Calculated properties

LC-ωPBE-D3(BJ)/SMD//B3LYP-D4 predicts that aqueous Si-O scission with F⁻ as the etching species (SiF₃-OSi(OH)₃ cluster for SiO₂) (6 added explicit waters, c(etchant) = 1 mol/L, along the associative path) (remark: this method missed its lab check) has a ΔG for forming the fourth intermediate, an adduct, from the isolated reactants at 25 °C of -27.0 kJ mol⁻¹, a Gibbs energy at 25 °C of the fifth transition state, in which the silicon–oxygen bond breaks, measured from the separate reactants of -15.1 kJ mol⁻¹ and a Gibbs energy ΔG of the post-reactive complex relative to the reactants at infinite separation (25 °C) of -32.9 kJ mol⁻¹.

ωB97M-V/C-PCM//B3LYP-D4 gives neutral hydrolysis of the Ge–N bond of GeF₃-NHGe(OH)₃ (a model cluster for the oxidized germanium nitride surface) in water (neat H₂O, associative path, 3 added explicit H₂O) (remark: this method missed its lab check) a ΔG for forming the fourth intermediate, an adduct, from the isolated reactants at 25 °C of -46.1 kJ mol⁻¹, a Gibbs energy at 25 °C of the fifth transition state, in which the germanium–nitrogen bond breaks, measured from the separate reactants of -16.7 kJ mol⁻¹ and a Gibbs energy ΔG of the post-reactive complex relative to the reactants at infinite separation (25 °C) of -61.3 kJ mol⁻¹.